DFT results

When an isolated slab with 6 metal-atom layers built from bulk P42/nmc ZrO2 in the (101) orientation (indexed on a 3.6 × 3.6 × 5.2 Å cell, with 2 H2O taken up on each face, doped with 2 La for Zr and 1 O vacancy per 45 Å² cell, dopants in the second cation layer) is calculated with r²SCAN on r²SCAN+rVV10 geometries (remark: not checked against measurements; includes a lasting rearrangement of the host), the ΔE_sol(La) (hex. La2O3 in, monoclinic ZrO2 out) is -0.117 eV per La.

We ran one-shot HSE06 on r²SCAN+rVV10 orbitals and geometries on a free-standing (001) film of 6 cation layers cut from antipolar orthorhombic (Pbca) Hf0.5Zr0.5O2 (indexed on a 10.0 × 5.2 × 5.1 Å cell, Hf and Zr in alternate planes, bare, doped with 1 La for Hf and 1 interstitial H per 53 Å² cell, dopants in the second cation layer) (remark: not checked against measurements) and found that its ΔE_sol (host + hexagonal La2O3 + H2O → doped host + monoclinic HfO2) is -0.822 eV per La.